When a Mg_Ge center in zinc-blende GeSi is calculated with HSE (remark: a charge may not be stable), the transition level above valence band (0/-1) is 0.45 eV, the transition level below conduction band (0/-1) is 0.64 eV, the transition level above valence band (-1/-2) is 0.66 eV and the transition level below conduction band (-1/-2) is 0.43 eV.

When the reaction N-H* + Hf(MeCp)2Me(OMe) → N-Hf(MeCp)2(OMe)* + CH4 (Hf(MeCp)2Me(OMe) = methoxo(methyl)bis(methylcyclopentadienyl)hafnium) on amorphous Si3N4 with 4.3 NH2 and 4.3 NH per nm² (1.16 nm² cell) is calculated with HSE06-D3(BJ)//r²SCAN+rVV10 (remark: r2SCAN+rVV10 missed its lab check on barriers; its edge-sharing tetrahedra may be unusually reactive; one patch of a glass that a learned potential made; the slab has a lower form), the activation barrier (from the adsorbed state) is 1.12 eV and the transition-state energy (relative to the separated reactants) is -0.08 eV.

When a surface Mo atom (bonded to 10 Mo, and to Cl of the adsorbate; level with the adsorbate-free surface's top heavy atom; one of 3 alike) beside reacted SiMe3Cl (split into C3H9Si (on Mo) and Cl (on Mo)) on Mo(110) (clean surface) (0.89 nm⁻² coverage) is calculated with RPBE ΔSCF on r²SCAN+rVV10 geometries (remark: its lab check passed, but had no case like this; other products may be lower), the core-level Mo 3d5/2 binding energy (from the Fermi level, calibrated to one measured line) is 227.72 eV and the core-level Mo 3d5/2 binding-energy shift (relative to the substrate's own line) is -0.18 eV.

When the gas-phase ion-pair formation e⁻ + YH(NHMe)2 → YH(NHMe)⁻ + NHMe⁺ (rearranged) + e⁻ is calculated with B2GP-PLYP-D3(BJ)//ωB97X-D3(BJ) (remark: not checked against measurements), the thermochemical threshold energy at 0 K is 9.12 eV.

We ran ωB97M-V//ωB97X-D3(BJ) on the gas-phase dissociation SiMe2(SMe)⁺ → SiMe(SMe)⁺ + CH3 (remark: not checked against measurements) and found that its dissociation energy at 0 K is 4.12 eV.

We ran PBEsol on r²SCAN geometries on Br substituting for O at the I1 intrinsic stacking fault on (0001) in ZnO [P63mc, #186] (q = +1) (remark: not checked against measurements) and found that its segregation energy (on the site nearest the fault plane, negative if bound, from the side of the polar fault on which the guest's energy is lower) is 0.019 eV and its segregation energy (on the lowest site near the fault, negative if bound, from the side of the polar fault on which the guest's energy is lower) is -0.030 eV.

We ran r²SCAN on F on O's site next to Si on Hf's site in monoclinic HfO2 [P21/c] (charge +1, on the O site with 3 Hf at 2.04 to 2.14 Å) and found that its Bader charge of Hf (one atom 3.0 Å from the defect's centre) is 2.66 e, its Bader charge of Hf (one atom 3.2 Å from the defect's centre) is 2.67 e, its Bader charge of O (one atom 3.2 Å from the defect's centre) is -1.35 e, its Bader charge of Hf (one atom 3.3 Å from the defect's centre) is 2.65 e, its Bader charge of O (one atom 3.4 Å from the defect's centre) is -1.29 e and its Bader charge of O (one atom 3.6 Å from the defect's centre) is -1.34 e.

We ran r²SCAN+rVV10 with PBEsol's Born charges and ε∞ on the 8-formula-unit CaTiO3 perovskite supercell with 3 Hf substituted for Ti (one special quasirandom structure, stress-free geometry, space group P1, pseudocubic a ≤ b ≤ c, mechanically clamped single domain at 0 K) (remark: this method missed its lab check; seems to include a switch that may be irreversible; the cell is polar, so this may be a frozen ferroelectric's response; r2SCAN+rVV10 overestimates undoped CaTiO3's permittivity) and found that its permittivity between fields of ±1 MV/cm (along a) is 144, its polarization induced by 1 MV/cm (along a, in the stiffer sense) is 5.35 μC/cm², its energy density stored at 1 MV/cm (along a, in the stiffer sense) is 2.51 J/cm³, its polarization induced by 1 MV/cm (along a, in the softer sense) is 20.01 μC/cm² and its energy density stored at 1 MV/cm (along a, in the softer sense) is 6.42 J/cm³.

We ran GGA-PBEsol on RP-phase Ca2SnO4 (stress-free, space group Pbca, the ideal Ruddlesden-Popper cell's axes a ≤ b) (remark: not checked against measurements) and found that its mean bond angle at the anions that join octahedra is 145.8 degrees and its largest deviation of a cell angle from 90° is 1.8 degrees.

When a zero-bias MIM junction of FE Hf0.5Zr0.5O2(001) (Pca2_1) with Ir(110) on both sides (monodomain ordered-alloy ferroelectric 8 cation layers thick, fcc Ir constrained to its in-plane lattice, abrupt interfaces, polarization with respect to Fm-3m fluorite) is calculated with RPBE on r²SCAN+rVV10 geometries (remark: the same calculation in r2SCAN+rVV10 missed its lab check; includes any change in the interface's bonding), the change in the electron barrier on polarization switching (pointing away from the electrode minus toward it) is -0.10 eV.

When a Zr_Si center in CoSi [P213, #198] is calculated with GGA-PBEsol (remark: not checked against measurements), the formation energy relative to that of Zr's most stable site (extreme Co-rich limit, where a native defect costs no energy) is 0.00 eV, the formation energy relative to that of Zr's most stable site (extreme Si-rich limit, where a native defect costs no energy) is 0.09 eV and the formation energy relative to that of Zr's most stable site (chemical potentials midway between their two extremes) is 0.00 eV.

When the Mo(111)/w-Al0.86Sc0.14N(0001)/Mo(111) capacitor in short circuit (8-cation-plane alloy film, zigzag-chain minority-cation order, Mo (bcc) strained to match, abrupt contacts, single-domain state) is calculated with TASK on r²SCAN+rVV10 geometries (remark: the same calculation in r2SCAN+rVV10 missed its lab check; the electrode is strained by up to 5.8%; includes any change in the interface's bonding), the change in the electron barrier on polarization switching (pointing away from the electrode minus toward it) is 0.28 eV.

When the H + Ti system (two neutral atoms in free space) (lowest state found, φ defined by V(r) = (Z_1Z_2e²/4πε_0r)φ(r)) is calculated with scalar-relativistic r²SCAN (remark: not checked against measurements; r2SCAN's free Ti atom has a configuration that isn't the lowest in CCSD(T)), the screening function (0.8 Å apart) is 0.0359, the screening function (0.9 Å apart) is 0.0243, the screening function (1 Å apart) is 0.0149, the screening function (1.1 Å apart) is 0.00732, the screening function (1.2 Å apart) is 0.00115 and the screening function (1.3 Å apart) is -0.00376.

When HfO2 with the monoclinic P21/c structure, Ca acceptors on 3.12% of the cation sublattice, O-site vacancies (1.56%) providing charge compensation (εxx = εyy = 0% referred to the polar phase's (001) plane, this phase's own lowest-energy orientation, one SQS realization, Hf31CaO63) is calculated with r²SCAN (remark: not checked against measurements), the mean static permittivity (at fixed strain) is 17.5, the static permittivity normal to the film (at fixed strain, with its long axis along the film's normal and its twofold axis in the film's plane) is 15.0, the mean optical permittivity is 4.51, the lowest principal static permittivity (at fixed strain) is 14.6, the middle principal static permittivity (at fixed strain) is 18.9 and the highest principal static permittivity (at fixed strain) is 19.1.

When the surface reaction SiH2* → SiH* + H* on the Ni-terminated δ-Ni2Si(100) surface (axes b < a < c) is calculated with harmonic transition-state theory on rev-vdW-DF2 (remark: this method missed its lab check on barriers; the surface itself rearranges), the log10 of the forward rate constant in s⁻¹ (200 °C) is 10.3, the log10 of the forward rate constant in s⁻¹ (300 °C) is 10.8, the log10 of the forward rate constant in s⁻¹ (400 °C) is 11.2 and the log10 of the backward rate constant in s⁻¹ (300 °C, per site at unit coverages) is 10.8.

When the reaction Hf(OtBu)4 → C16H35HfO4* + H* (by C-H scission; Hf(OtBu)4 = tetrakis(tert-butoxo)hafnium) at a full inhibitor layer of butanal (bound by butanal → C4H7O* + ½ H2; 3.8 per nm²), less one molecule per cell, on bare Ru(0001) (1.57 nm² cell) is calculated with r²SCAN+rVV10, the Bader charge of the reacting Ru atom at the transition state is 0.06 e, the Bader charge of the reacting C atom at the transition state is -0.17 e and the Bader charge of the reacting H atom at the transition state is -0.01 e.

We ran r²SCAN+rVV10 on polar orthorhombic (Pca21) HfO2 with Si on 6.25% of the cation sites and uncompensated vacancies on 3.12% of the O sites (stress-free, one quasi-random Hf30Si2O62 cell, uniform polarization reversal with oxygen crossing the cation planes, through Pbcm) and found that its volume per cation site (at the transition state) is 31.95 Å³ and its calculated band gap (at the transition state) is 1.19 eV.

We ran r²SCAN+rVV10 on a free-standing (-101) film of 8 cation layers cut from monoclinic (P21/c) Hf0.5Zr0.5O2 (Hf and Zr in alternate planes, with 2 × (O replaced by 2 F) on each face per 35 Å² cell) (remark: not checked against measurements) and found that its mean bond length of O bound to 3 cations (at the surface) is 2.07 Å and its mean Bader charge of O bound to 3 cations (at the surface) is -1.29 e.

We ran r²SCAN on a Mg_Si center in alpha-quartz SiO2 (spin-polarized, total moment 1 μB at charge state +1 and 0 μB at charge state 0) (remark: it has rearranged away from the named sites; the same atoms are lower as another defect; the spin is unsure) and found that its mass-weighted displacement ΔQ between the charge states (+1/0) is 2.42 amu^½ Å and its largest displacement of an atom between the charge states (+1/0) is 0.27 Å.

We ran r²SCAN+SOC on HfCo2Si2 [I4/mmm] (remark: not checked against measurements) and found that its squared Drude plasma energy (along a) is 13.9 eV² and its squared Drude plasma energy (along c) is 31.9 eV².

When the gas-phase dissociation SiH3CH2SiH2Me⁺ → SiH3CH2SiHCH3⁺ (rearranged) + H (parent molecule: 1,3-disilabutane) is calculated with ωB97M-V//ωB97X-D3(BJ) (remark: not checked against measurements), the dissociation energy at 0 K is 0.47 eV.

When Ca/Hf co-doped rocksalt AlN with 4.17% Ca and 4.17% Hf on the cation sites (zero pressure, one Al44Ca2Hf2N48 SQS) is calculated with GGA-PBEsol (remark: not checked against measurements), the lattice constant a is 4.113 Å.

When a free-standing ZrO2 slab (parent phase: polar orthorhombic Pca21, orientation: (011), cation layers: 7) (polar c axis, bare surfaces) is calculated with one-shot HSE06 on r²SCAN+rVV10 orbitals and geometries (remark: not checked against measurements; includes the effect of the field from its faces' net charge; it may have no barrier to the lower form; only metastable), the excess energy per surface area (mean of both faces, relative to the crystal) is 1.596 J/m² and the energy relative to the bulk monoclinic (P21/c) phase is 600.8 meV per cation.

We ran PBE0-D3(BJ)/SMD//B3LYP-D4 on the aqueous oxidation of the Si-Si bond of Si(OSiH3)2(SiH3)-SiH3 (a cluster model of silicon under its native oxide) by H2O2 (3 extra explicit H2O, [etchant] = 1 M, multistep oxidation pathway) (remark: this method missed its lab check; the change with temperature is unreliable) and found that its log10 of the Eyring rate per bond in s⁻¹ (80 °C, 1 mol/L of etchant) is -1.9.